Calculated properties

Boltzmann equation in r2SCAN, with Mg's mass set to 114.8 gives Mg3TeO6 [R-3] (temperature: 300, mass of: Mg, mass: 114.8) a relative coherence contribution to the lattice thermal conductivity at 300 K (BTE, r2SCAN, one element's mass changed) of 6.18 %, a 4-phonon to total scattering rate ratio τ_4ph⁻¹/τ_tot⁻¹ for heat-carrying modes with one element's mass rescaled (phonon BTE, r2SCAN, 300 K) of 6.8 %, a mean free path above which phonons carry half of the heat at 300 K (Boltzmann transport equation, r²SCAN, altered mass for one element) of 66.5 nm, a κL along a at 300 K (BTE, r2SCAN, one element's mass modified) of 6.69 W/(m·K), a b-axis lattice thermal conductivity at 300 K (BTE, r2SCAN) with the atomic mass of one element changed of 6.69 W/(m·K) and a lattice thermal conductivity along the c axis at 300 K (BTE, r2SCAN, one element's mass modified) of 6.11 W/(m·K). Boltzmann equation in r2SCAN, with Al's mass set to 69.7 gives CuAlTe2 [I-42d] (temperature: 300, grain: 20, mass of: Al, mass: 69.7) a relative coherence contribution to the lattice thermal conductivity at 300 K (BTE, r2SCAN, one element's mass changed) of 1.07 %, a 4-phonon to total scattering rate ratio τ_4ph⁻¹/τ_tot⁻¹ for heat-carrying modes with one element's mass rescaled (phonon BTE, r2SCAN, 300 K) of 16.2 %, a mean free path above which phonons carry half of the heat at 300 K (Boltzmann transport equation, r²SCAN, altered mass for one element) of 187.2 nm, a κL along a at 300 K (BTE, r2SCAN, one element's mass modified) of 10.94 W/(m·K), a b-axis lattice thermal conductivity at 300 K (BTE, r2SCAN) with the atomic mass of one element changed of 10.94 W/(m·K) and a lattice thermal conductivity along the c axis at 300 K (BTE, r2SCAN, one element's mass modified) of 11.08 W/(m·K). Boltzmann equation in r2SCAN, with Hf's mass set to 40 predicts that Ca6HfS8 [Fm-3m] (temperature: 300, mass of: Hf, mass: 40.0) has a relative coherence contribution to the lattice thermal conductivity at 300 K (BTE, r2SCAN, one element's mass changed) of 5.47 %, a 4-phonon to total scattering rate ratio τ_4ph⁻¹/τ_tot⁻¹ for heat-carrying modes with one element's mass rescaled (phonon BTE, r2SCAN, 300 K) of 6.2 %, a mean free path above which phonons carry half of the heat at 300 K (Boltzmann transport equation, r²SCAN, altered mass for one element) of 34.6 nm, a κL along a at 300 K (BTE, r2SCAN, one element's mass modified) of 5.87 W/(m·K), a b-axis lattice thermal conductivity at 300 K (BTE, r2SCAN) with the atomic mass of one element changed of 5.87 W/(m·K) and a lattice thermal conductivity along the c axis at 300 K (BTE, r2SCAN, one element's mass modified) of 5.87 W/(m·K). Boltzmann equation in r2SCAN, with Ca's mass set to 87.6 predicts that CaTe3O8 [C2/c] (temperature: 300, mass of: Ca, mass: 87.6) has a relative coherence contribution to the lattice thermal conductivity at 300 K (BTE, r2SCAN, one element's mass changed) of 9.17 %, a 4-phonon to total scattering rate ratio τ_4ph⁻¹/τ_tot⁻¹ for heat-carrying modes with one element's mass rescaled (phonon BTE, r2SCAN, 300 K) of 4.4 %, a mean free path above which phonons carry half of the heat at 300 K (Boltzmann transport equation, r²SCAN, altered mass for one element) of 29.7 nm, a κL along a at 300 K (BTE, r2SCAN, one element's mass modified) of 3.58 W/(m·K), a b-axis lattice thermal conductivity at 300 K (BTE, r2SCAN) with the atomic mass of one element changed of 2.71 W/(m·K) and a lattice thermal conductivity along the c axis at 300 K (BTE, r2SCAN, one element's mass modified) of 5.11 W/(m·K). Boltzmann equation in r2SCAN, with Zn's mass set to 9 predicts that ZnPo (zinc polonide) [F-43m] (temperature: 300, mass of: Zn, mass: 9.0) has a relative coherence contribution to the lattice thermal conductivity at 300 K (BTE, r2SCAN, one element's mass changed) of 1.04 %, a 4-phonon to total scattering rate ratio τ_4ph⁻¹/τ_tot⁻¹ for heat-carrying modes with one element's mass rescaled (phonon BTE, r2SCAN, 300 K) of 25.8 %, a mean free path above which phonons carry half of the heat at 300 K (Boltzmann transport equation, r²SCAN, altered mass for one element) of 413.3 nm, a κL along a at 300 K (BTE, r2SCAN, one element's mass modified) of 15.53 W/(m·K), a b-axis lattice thermal conductivity at 300 K (BTE, r2SCAN) with the atomic mass of one element changed of 15.53 W/(m·K) and a lattice thermal conductivity along the c axis at 300 K (BTE, r2SCAN, one element's mass modified) of 15.53 W/(m·K). Boltzmann equation in r2SCAN+rVV10, with P's mass set to 74.9 gives chalcopyrite cadmium tin phosphide [I-42d] (temperature: 300, mass of: P, mass: 74.9) a relative coherence contribution to the lattice thermal conductivity at 300 K (BTE, r2SCAN, one element's mass changed) of 1.04 %, a 4-phonon to total scattering rate ratio τ_4ph⁻¹/τ_tot⁻¹ for heat-carrying modes with one element's mass rescaled (phonon BTE, r2SCAN, 300 K) of 14.6 %, a mean free path above which phonons carry half of the heat at 300 K (Boltzmann transport equation, r²SCAN, altered mass for one element) of 289.3 nm, a κL along a at 300 K (BTE, r2SCAN, one element's mass modified) of 12.16 W/(m·K), a b-axis lattice thermal conductivity at 300 K (BTE, r2SCAN) with the atomic mass of one element changed of 12.16 W/(m·K) and a lattice thermal conductivity along the c axis at 300 K (BTE, r2SCAN, one element's mass modified) of 12.45 W/(m·K). Boltzmann equation in r2SCAN, with Na's mass set to 137.3 predicts that Na3Si3N5 [P-1] (temperature: 300, mass of: Na, mass: 137.3) has a relative coherence contribution to the lattice thermal conductivity at 300 K (BTE, r2SCAN, one element's mass changed) of 9.45 %, a 4-phonon to total scattering rate ratio τ_4ph⁻¹/τ_tot⁻¹ for heat-carrying modes with one element's mass rescaled (phonon BTE, r2SCAN, 300 K) of 9.5 %, a mean free path above which phonons carry half of the heat at 300 K (Boltzmann transport equation, r²SCAN, altered mass for one element) of 5.7 nm, a κL along a at 300 K (BTE, r2SCAN, one element's mass modified) of 4.26 W/(m·K), a b-axis lattice thermal conductivity at 300 K (BTE, r2SCAN) with the atomic mass of one element changed of 3.59 W/(m·K) and a lattice thermal conductivity along the c axis at 300 K (BTE, r2SCAN, one element's mass modified) of 4.18 W/(m·K). Boltzmann equation in r2SCAN, with Mg's mass set to 65.4 gives pyrite-type MgSe2 [Pa-3] (temperature: 300, mass of: Mg, mass: 65.4) a relative coherence contribution to the lattice thermal conductivity at 300 K (BTE, r2SCAN, one element's mass changed) of 4.76 %, a 4-phonon to total scattering rate ratio τ_4ph⁻¹/τ_tot⁻¹ for heat-carrying modes with one element's mass rescaled (phonon BTE, r2SCAN, 300 K) of 8.2 %, a mean free path above which phonons carry half of the heat at 300 K (Boltzmann transport equation, r²SCAN, altered mass for one element) of 29.9 nm, a κL along a at 300 K (BTE, r2SCAN, one element's mass modified) of 4.52 W/(m·K), a b-axis lattice thermal conductivity at 300 K (BTE, r2SCAN) with the atomic mass of one element changed of 4.52 W/(m·K) and a lattice thermal conductivity along the c axis at 300 K (BTE, r2SCAN, one element's mass modified) of 4.52 W/(m·K). Boltzmann equation in r2SCAN, with O's mass set to 86 gives GaGeO3 [P-31m] (temperature: 300, mass of: O, mass: 86.0) a relative coherence contribution to the lattice thermal conductivity at 300 K (BTE, r2SCAN, one element's mass changed) of 2.47 %, a 4-phonon to total scattering rate ratio τ_4ph⁻¹/τ_tot⁻¹ for heat-carrying modes with one element's mass rescaled (phonon BTE, r2SCAN, 300 K) of 3.5 %, a mean free path above which phonons carry half of the heat at 300 K (Boltzmann transport equation, r²SCAN, altered mass for one element) of 69.7 nm, a κL along a at 300 K (BTE, r2SCAN, one element's mass modified) of 17.09 W/(m·K), a b-axis lattice thermal conductivity at 300 K (BTE, r2SCAN) with the atomic mass of one element changed of 17.09 W/(m·K) and a lattice thermal conductivity along the c axis at 300 K (BTE, r2SCAN, one element's mass modified) of 11.11 W/(m·K). Boltzmann equation in r2SCAN, with Ca's mass set to 87.6 gives grossite (CA2) (temperature: 300, mass of: Ca, mass: 87.6) a relative coherence contribution to the lattice thermal conductivity at 300 K (BTE, r2SCAN, one element's mass changed) of 7.26 %, a 4-phonon to total scattering rate ratio τ_4ph⁻¹/τ_tot⁻¹ for heat-carrying modes with one element's mass rescaled (phonon BTE, r2SCAN, 300 K) of 6.5 %, a mean free path above which phonons carry half of the heat at 300 K (Boltzmann transport equation, r²SCAN, altered mass for one element) of 42.6 nm, a κL along a at 300 K (BTE, r2SCAN, one element's mass modified) of 7.34 W/(m·K), a b-axis lattice thermal conductivity at 300 K (BTE, r2SCAN) with the atomic mass of one element changed of 6.97 W/(m·K) and a lattice thermal conductivity along the c axis at 300 K (BTE, r2SCAN, one element's mass modified) of 9.98 W/(m·K). Boltzmann equation in r2SCAN+rVV10, with Hg's mass set to 69.7 predicts that HgGa4Sb4Te [Cm] (temperature: 300, mass of: Hg, mass: 69.7) has a relative coherence contribution to the lattice thermal conductivity at 300 K (BTE, r2SCAN, one element's mass changed) of 2.00 %, a 4-phonon to total scattering rate ratio τ_4ph⁻¹/τ_tot⁻¹ for heat-carrying modes with one element's mass rescaled (phonon BTE, r2SCAN, 300 K) of 26.0 %, a mean free path above which phonons carry half of the heat at 300 K (Boltzmann transport equation, r²SCAN, altered mass for one element) of 72.3 nm, a κL along a at 300 K (BTE, r2SCAN, one element's mass modified) of 4.80 W/(m·K), a b-axis lattice thermal conductivity at 300 K (BTE, r2SCAN) with the atomic mass of one element changed of 6.39 W/(m·K) and a lattice thermal conductivity along the c axis at 300 K (BTE, r2SCAN, one element's mass modified) of 4.72 W/(m·K). Boltzmann equation in r2SCAN+rVV10, with Bi's mass set to 74.9 gives Al2BiSb [P-4m2] (temperature: 300, mass of: Bi, mass: 74.9) a relative coherence contribution to the lattice thermal conductivity at 300 K (BTE, r2SCAN, one element's mass changed) of 0.00 %, a 4-phonon to total scattering rate ratio τ_4ph⁻¹/τ_tot⁻¹ for heat-carrying modes with one element's mass rescaled (phonon BTE, r2SCAN, 300 K) of 20.0 %, a mean free path above which phonons carry half of the heat at 300 K (Boltzmann transport equation, r²SCAN, altered mass for one element) of 419.9 nm, a κL along a at 300 K (BTE, r2SCAN, one element's mass modified) of 37.80 W/(m·K), a b-axis lattice thermal conductivity at 300 K (BTE, r2SCAN) with the atomic mass of one element changed of 37.80 W/(m·K) and a lattice thermal conductivity along the c axis at 300 K (BTE, r2SCAN, one element's mass modified) of 33.40 W/(m·K). Boltzmann equation in r2SCAN+rVV10, with Li's mass set to 63.5 predicts that chalcopyrite lithium indium telluride (temperature: 300, mass of: Li, mass: 63.5) has a relative coherence contribution to the lattice thermal conductivity at 300 K (BTE, r2SCAN, one element's mass changed) of 2.53 %, a 4-phonon to total scattering rate ratio τ_4ph⁻¹/τ_tot⁻¹ for heat-carrying modes with one element's mass rescaled (phonon BTE, r2SCAN, 300 K) of 21.5 %, a mean free path above which phonons carry half of the heat at 300 K (Boltzmann transport equation, r²SCAN, altered mass for one element) of 74.0 nm, a κL along a at 300 K (BTE, r2SCAN, one element's mass modified) of 2.78 W/(m·K), a b-axis lattice thermal conductivity at 300 K (BTE, r2SCAN) with the atomic mass of one element changed of 2.78 W/(m·K) and a lattice thermal conductivity along the c axis at 300 K (BTE, r2SCAN, one element's mass modified) of 3.64 W/(m·K). Boltzmann equation in r2SCAN, with Te's mass set to 79 gives Cu2CdSiTe3S [Cm] (temperature: 300, mass of: Te, mass: 79.0) a relative coherence contribution to the lattice thermal conductivity at 300 K (BTE, r2SCAN, one element's mass changed) of 2.31 %, a 4-phonon to total scattering rate ratio τ_4ph⁻¹/τ_tot⁻¹ for heat-carrying modes with one element's mass rescaled (phonon BTE, r2SCAN, 300 K) of 12.7 %, a mean free path above which phonons carry half of the heat at 300 K (Boltzmann transport equation, r²SCAN, altered mass for one element) of 186.8 nm, a κL along a at 300 K (BTE, r2SCAN, one element's mass modified) of 3.98 W/(m·K), a b-axis lattice thermal conductivity at 300 K (BTE, r2SCAN) with the atomic mass of one element changed of 3.62 W/(m·K) and a lattice thermal conductivity along the c axis at 300 K (BTE, r2SCAN, one element's mass modified) of 3.61 W/(m·K). Boltzmann equation in r2SCAN, with Nb's mass set to 180.9 gives ferroelectric LN [R3c] (temperature: 300, mass of: Nb, mass: 180.9) a relative coherence contribution to the lattice thermal conductivity at 300 K (BTE, r2SCAN, one element's mass changed) of 8.66 %, a 4-phonon to total scattering rate ratio τ_4ph⁻¹/τ_tot⁻¹ for heat-carrying modes with one element's mass rescaled (phonon BTE, r2SCAN, 300 K) of 7.5 %, a mean free path above which phonons carry half of the heat at 300 K (Boltzmann transport equation, r²SCAN, altered mass for one element) of 16.6 nm, a κL along a at 300 K (BTE, r2SCAN, one element's mass modified) of 4.27 W/(m·K), a b-axis lattice thermal conductivity at 300 K (BTE, r2SCAN) with the atomic mass of one element changed of 4.27 W/(m·K) and a lattice thermal conductivity along the c axis at 300 K (BTE, r2SCAN, one element's mass modified) of 5.73 W/(m·K). Boltzmann equation in r2SCAN+rVV10, with Mg's mass set to 65.4 gives ordered MgTe0.75Se0.25 [P-4m2] (temperature: 300, mass of: Mg, mass: 65.4) a relative coherence contribution to the lattice thermal conductivity at 300 K (BTE, r2SCAN, one element's mass changed) of 1.09 %, a 4-phonon to total scattering rate ratio τ_4ph⁻¹/τ_tot⁻¹ for heat-carrying modes with one element's mass rescaled (phonon BTE, r2SCAN, 300 K) of 17.3 %, a mean free path above which phonons carry half of the heat at 300 K (Boltzmann transport equation, r²SCAN, altered mass for one element) of 132.7 nm, a κL along a at 300 K (BTE, r2SCAN, one element's mass modified) of 8.70 W/(m·K), a b-axis lattice thermal conductivity at 300 K (BTE, r2SCAN) with the atomic mass of one element changed of 8.70 W/(m·K) and a lattice thermal conductivity along the c axis at 300 K (BTE, r2SCAN, one element's mass modified) of 7.24 W/(m·K). Boltzmann equation in r2SCAN, with Na's mass set to 133 predicts that Na4GeO4 (sodium orthogermanate) [P-1] (temperature: 300, grain: 20, mass of: Na, mass: 133.0) has a relative coherence contribution to the lattice thermal conductivity at 300 K (BTE, r2SCAN, one element's mass changed) of 12.13 %, a 4-phonon to total scattering rate ratio τ_4ph⁻¹/τ_tot⁻¹ for heat-carrying modes with one element's mass rescaled (phonon BTE, r2SCAN, 300 K) of 10.4 %, a mean free path above which phonons carry half of the heat at 300 K (Boltzmann transport equation, r²SCAN, altered mass for one element) of 28.8 nm, a κL along a at 300 K (BTE, r2SCAN, one element's mass modified) of 1.99 W/(m·K), a b-axis lattice thermal conductivity at 300 K (BTE, r2SCAN) with the atomic mass of one element changed of 2.06 W/(m·K) and a lattice thermal conductivity along the c axis at 300 K (BTE, r2SCAN, one element's mass modified) of 2.04 W/(m·K). Boltzmann equation in r2SCAN, with Hg's mass set to 24 predicts that HgCd2O3 [C2/m] (temperature: 300, mass of: Hg, mass: 24.0) has a relative coherence contribution to the lattice thermal conductivity at 300 K (BTE, r2SCAN, one element's mass changed) of 4.51 %, a 4-phonon to total scattering rate ratio τ_4ph⁻¹/τ_tot⁻¹ for heat-carrying modes with one element's mass rescaled (phonon BTE, r2SCAN, 300 K) of 8.2 %, a mean free path above which phonons carry half of the heat at 300 K (Boltzmann transport equation, r²SCAN, altered mass for one element) of 45.7 nm, a κL along a at 300 K (BTE, r2SCAN, one element's mass modified) of 5.76 W/(m·K), a b-axis lattice thermal conductivity at 300 K (BTE, r2SCAN) with the atomic mass of one element changed of 6.19 W/(m·K) and a lattice thermal conductivity along the c axis at 300 K (BTE, r2SCAN, one element's mass modified) of 7.77 W/(m·K). Boltzmann equation in r2SCAN, with Mg's mass set to 1 predicts that MgB4 (magnesium tetraboride) [Pnma] (temperature: 300, grain: 20, mass of: Mg, mass: 1.0) has a relative coherence contribution to the lattice thermal conductivity at 300 K (BTE, r2SCAN, one element's mass changed) of 0.56 %, a 4-phonon to total scattering rate ratio τ_4ph⁻¹/τ_tot⁻¹ for heat-carrying modes with one element's mass rescaled (phonon BTE, r2SCAN, 300 K) of 2.7 %, a mean free path above which phonons carry half of the heat at 300 K (Boltzmann transport equation, r²SCAN, altered mass for one element) of 158.0 nm, a κL along a at 300 K (BTE, r2SCAN, one element's mass modified) of 60.50 W/(m·K), a b-axis lattice thermal conductivity at 300 K (BTE, r2SCAN) with the atomic mass of one element changed of 93.07 W/(m·K) and a lattice thermal conductivity along the c axis at 300 K (BTE, r2SCAN, one element's mass modified) of 63.81 W/(m·K). Boltzmann equation in r2SCAN+rVV10, with Sn's mass set to 64 gives Cu2BeSnSe4 [I-4] (temperature: 300, grain: 20, mass of: Sn, mass: 64.0) a relative coherence contribution to the lattice thermal conductivity at 300 K (BTE, r2SCAN, one element's mass changed) of 1.53 %, a 4-phonon to total scattering rate ratio τ_4ph⁻¹/τ_tot⁻¹ for heat-carrying modes with one element's mass rescaled (phonon BTE, r2SCAN, 300 K) of 15.2 %, a mean free path above which phonons carry half of the heat at 300 K (Boltzmann transport equation, r²SCAN, altered mass for one element) of 131.7 nm, a κL along a at 300 K (BTE, r2SCAN, one element's mass modified) of 6.41 W/(m·K), a b-axis lattice thermal conductivity at 300 K (BTE, r2SCAN) with the atomic mass of one element changed of 6.41 W/(m·K) and a lattice thermal conductivity along the c axis at 300 K (BTE, r2SCAN, one element's mass modified) of 6.35 W/(m·K). Boltzmann equation in r2SCAN, with K's mass set to 7 gives K2SiN2 [Ibam] (temperature: 300, mass of: K, mass: 7.0) a relative coherence contribution to the lattice thermal conductivity at 300 K (BTE, r2SCAN, one element's mass changed) of 6.81 %, a 4-phonon to total scattering rate ratio τ_4ph⁻¹/τ_tot⁻¹ for heat-carrying modes with one element's mass rescaled (phonon BTE, r2SCAN, 300 K) of 12.0 %, a mean free path above which phonons carry half of the heat at 300 K (Boltzmann transport equation, r²SCAN, altered mass for one element) of 13.5 nm, a κL along a at 300 K (BTE, r2SCAN, one element's mass modified) of 2.51 W/(m·K), a b-axis lattice thermal conductivity at 300 K (BTE, r2SCAN) with the atomic mass of one element changed of 2.48 W/(m·K) and a lattice thermal conductivity along the c axis at 300 K (BTE, r2SCAN, one element's mass modified) of 17.23 W/(m·K). Boltzmann equation in r2SCAN, with Ca's mass set to 65.4 predicts that Ca4Ta2O9 [P-3c1] (temperature: 300, mass of: Ca, mass: 65.4) has a relative coherence contribution to the lattice thermal conductivity at 300 K (BTE, r2SCAN, one element's mass changed) of 9.70 %, a 4-phonon to total scattering rate ratio τ_4ph⁻¹/τ_tot⁻¹ for heat-carrying modes with one element's mass rescaled (phonon BTE, r2SCAN, 300 K) of 3.8 %, a mean free path above which phonons carry half of the heat at 300 K (Boltzmann transport equation, r²SCAN, altered mass for one element) of 43.2 nm, a κL along a at 300 K (BTE, r2SCAN, one element's mass modified) of 4.36 W/(m·K), a b-axis lattice thermal conductivity at 300 K (BTE, r2SCAN) with the atomic mass of one element changed of 4.36 W/(m·K) and a lattice thermal conductivity along the c axis at 300 K (BTE, r2SCAN, one element's mass modified) of 4.98 W/(m·K). Boltzmann equation in r2SCAN, with In's mass set to 52 predicts that ZnInGaO4 (indium gallium zinc oxide) [R3m] (temperature: 300, mass of: In, mass: 52.0) has a relative coherence contribution to the lattice thermal conductivity at 300 K (BTE, r2SCAN, one element's mass changed) of 1.18 %, a 4-phonon to total scattering rate ratio τ_4ph⁻¹/τ_tot⁻¹ for heat-carrying modes with one element's mass rescaled (phonon BTE, r2SCAN, 300 K) of 5.7 %, a mean free path above which phonons carry half of the heat at 300 K (Boltzmann transport equation, r²SCAN, altered mass for one element) of 104.1 nm, a κL along a at 300 K (BTE, r2SCAN, one element's mass modified) of 23.88 W/(m·K), a b-axis lattice thermal conductivity at 300 K (BTE, r2SCAN) with the atomic mass of one element changed of 23.88 W/(m·K) and a lattice thermal conductivity along the c axis at 300 K (BTE, r2SCAN, one element's mass modified) of 13.99 W/(m·K). Boltzmann equation in r2SCAN+rVV10, with Zn's mass set to 24.3 predicts that ordered ZnTe0.5Se0.5 [R3m] (temperature: 300, grain: 20, mass of: Zn, mass: 24.3) has a relative coherence contribution to the lattice thermal conductivity at 300 K (BTE, r2SCAN, one element's mass changed) of 0.41 %, a 4-phonon to total scattering rate ratio τ_4ph⁻¹/τ_tot⁻¹ for heat-carrying modes with one element's mass rescaled (phonon BTE, r2SCAN, 300 K) of 18.1 %, a mean free path above which phonons carry half of the heat at 300 K (Boltzmann transport equation, r²SCAN, altered mass for one element) of 132.2 nm, a κL along a at 300 K (BTE, r2SCAN, one element's mass modified) of 19.42 W/(m·K), a b-axis lattice thermal conductivity at 300 K (BTE, r2SCAN) with the atomic mass of one element changed of 19.42 W/(m·K) and a lattice thermal conductivity along the c axis at 300 K (BTE, r2SCAN, one element's mass modified) of 16.71 W/(m·K). Boltzmann equation in r2SCAN, with In's mass set to 24 gives LiMgInO3 [Imm2] (temperature: 300, mass of: In, mass: 24.0) a relative coherence contribution to the lattice thermal conductivity at 300 K (BTE, r2SCAN, one element's mass changed) of 7.98 %, a 4-phonon to total scattering rate ratio τ_4ph⁻¹/τ_tot⁻¹ for heat-carrying modes with one element's mass rescaled (phonon BTE, r2SCAN, 300 K) of 18.7 %, a mean free path above which phonons carry half of the heat at 300 K (Boltzmann transport equation, r²SCAN, altered mass for one element) of 32.8 nm, a κL along a at 300 K (BTE, r2SCAN, one element's mass modified) of 10.89 W/(m·K), a b-axis lattice thermal conductivity at 300 K (BTE, r2SCAN) with the atomic mass of one element changed of 10.58 W/(m·K) and a lattice thermal conductivity along the c axis at 300 K (BTE, r2SCAN, one element's mass modified) of 7.55 W/(m·K). Boltzmann equation in r2SCAN, with Er's mass set to 88.9 gives Sr2ErBiO6 [P2_1/c] (temperature: 300, mass of: Er, mass: 88.9) a relative coherence contribution to the lattice thermal conductivity at 300 K (BTE, r2SCAN, one element's mass changed) of 11.00 %, a 4-phonon to total scattering rate ratio τ_4ph⁻¹/τ_tot⁻¹ for heat-carrying modes with one element's mass rescaled (phonon BTE, r2SCAN, 300 K) of 9.0 %, a mean free path above which phonons carry half of the heat at 300 K (Boltzmann transport equation, r²SCAN, altered mass for one element) of 45.5 nm, a κL along a at 300 K (BTE, r2SCAN, one element's mass modified) of 3.83 W/(m·K), a b-axis lattice thermal conductivity at 300 K (BTE, r2SCAN) with the atomic mass of one element changed of 3.55 W/(m·K) and a lattice thermal conductivity along the c axis at 300 K (BTE, r2SCAN, one element's mass modified) of 3.96 W/(m·K). Boltzmann equation in r2SCAN, with Sc's mass set to 167.3 gives Sc2GeO5 [P2_1/c] (temperature: 300, mass of: Sc, mass: 167.3) a relative coherence contribution to the lattice thermal conductivity at 300 K (BTE, r2SCAN, one element's mass changed) of 37.82 %, a 4-phonon to total scattering rate ratio τ_4ph⁻¹/τ_tot⁻¹ for heat-carrying modes with one element's mass rescaled (phonon BTE, r2SCAN, 300 K) of 16.6 %, a mean free path above which phonons carry half of the heat at 300 K (Boltzmann transport equation, r²SCAN, altered mass for one element) of 6.7 nm, a κL along a at 300 K (BTE, r2SCAN, one element's mass modified) of 1.50 W/(m·K), a b-axis lattice thermal conductivity at 300 K (BTE, r2SCAN) with the atomic mass of one element changed of 1.38 W/(m·K) and a lattice thermal conductivity along the c axis at 300 K (BTE, r2SCAN, one element's mass modified) of 1.59 W/(m·K). Boltzmann equation in r2SCAN, with Ta's mass set to 92.9 gives corundum-type Mg4Ta2O9 (temperature: 300, mass of: Ta, mass: 92.9) a relative coherence contribution to the lattice thermal conductivity at 300 K (BTE, r2SCAN, one element's mass changed) of 7.09 %, a 4-phonon to total scattering rate ratio τ_4ph⁻¹/τ_tot⁻¹ for heat-carrying modes with one element's mass rescaled (phonon BTE, r2SCAN, 300 K) of 3.8 %, a mean free path above which phonons carry half of the heat at 300 K (Boltzmann transport equation, r²SCAN, altered mass for one element) of 50.3 nm, a κL along a at 300 K (BTE, r2SCAN, one element's mass modified) of 8.48 W/(m·K), a b-axis lattice thermal conductivity at 300 K (BTE, r2SCAN) with the atomic mass of one element changed of 8.48 W/(m·K) and a lattice thermal conductivity along the c axis at 300 K (BTE, r2SCAN, one element's mass modified) of 9.22 W/(m·K). Boltzmann equation in r2SCAN, with O's mass set to 60 gives reidite (zirconium orthosilicate) (temperature: 300, mass of: O, mass: 60.0) a relative coherence contribution to the lattice thermal conductivity at 300 K (BTE, r2SCAN, one element's mass changed) of 2.95 %, a 4-phonon to total scattering rate ratio τ_4ph⁻¹/τ_tot⁻¹ for heat-carrying modes with one element's mass rescaled (phonon BTE, r2SCAN, 300 K) of 3.0 %, a mean free path above which phonons carry half of the heat at 300 K (Boltzmann transport equation, r²SCAN, altered mass for one element) of 23.6 nm, a κL along a at 300 K (BTE, r2SCAN, one element's mass modified) of 14.11 W/(m·K), a b-axis lattice thermal conductivity at 300 K (BTE, r2SCAN) with the atomic mass of one element changed of 14.11 W/(m·K) and a lattice thermal conductivity along the c axis at 300 K (BTE, r2SCAN, one element's mass modified) of 9.46 W/(m·K). Boltzmann equation in r2SCAN+rVV10, with Mg's mass set to 112.4 gives MgBeTe2 [I-42d] (temperature: 300, mass of: Mg, mass: 112.4) a relative coherence contribution to the lattice thermal conductivity at 300 K (BTE, r2SCAN, one element's mass changed) of 1.33 %, a 4-phonon to total scattering rate ratio τ_4ph⁻¹/τ_tot⁻¹ for heat-carrying modes with one element's mass rescaled (phonon BTE, r2SCAN, 300 K) of 8.6 %, a mean free path above which phonons carry half of the heat at 300 K (Boltzmann transport equation, r²SCAN, altered mass for one element) of 116.3 nm, a κL along a at 300 K (BTE, r2SCAN, one element's mass modified) of 7.76 W/(m·K), a b-axis lattice thermal conductivity at 300 K (BTE, r2SCAN) with the atomic mass of one element changed of 7.76 W/(m·K) and a lattice thermal conductivity along the c axis at 300 K (BTE, r2SCAN, one element's mass modified) of 6.49 W/(m·K). Boltzmann equation in r2SCAN, with Ca's mass set to 65.4 gives ilmenite-type calcium tin oxide (temperature: 300, mass of: Ca, mass: 65.4) a relative coherence contribution to the lattice thermal conductivity at 300 K (BTE, r2SCAN, one element's mass changed) of 2.17 %, a 4-phonon to total scattering rate ratio τ_4ph⁻¹/τ_tot⁻¹ for heat-carrying modes with one element's mass rescaled (phonon BTE, r2SCAN, 300 K) of 3.1 %, a mean free path above which phonons carry half of the heat at 300 K (Boltzmann transport equation, r²SCAN, altered mass for one element) of 85.0 nm, a κL along a at 300 K (BTE, r2SCAN, one element's mass modified) of 12.79 W/(m·K), a b-axis lattice thermal conductivity at 300 K (BTE, r2SCAN) with the atomic mass of one element changed of 12.79 W/(m·K) and a lattice thermal conductivity along the c axis at 300 K (BTE, r2SCAN, one element's mass modified) of 9.14 W/(m·K). Boltzmann equation in r2SCAN, with W's mass set to 32.1 gives scheelite calcium tungsten oxide (temperature: 300, mass of: W, mass: 32.1) a relative coherence contribution to the lattice thermal conductivity at 300 K (BTE, r2SCAN, one element's mass changed) of 13.43 %, a 4-phonon to total scattering rate ratio τ_4ph⁻¹/τ_tot⁻¹ for heat-carrying modes with one element's mass rescaled (phonon BTE, r2SCAN, 300 K) of 6.8 %, a mean free path above which phonons carry half of the heat at 300 K (Boltzmann transport equation, r²SCAN, altered mass for one element) of 7.8 nm, a κL along a at 300 K (BTE, r2SCAN, one element's mass modified) of 4.07 W/(m·K), a b-axis lattice thermal conductivity at 300 K (BTE, r2SCAN) with the atomic mass of one element changed of 4.07 W/(m·K) and a lattice thermal conductivity along the c axis at 300 K (BTE, r2SCAN, one element's mass modified) of 3.71 W/(m·K).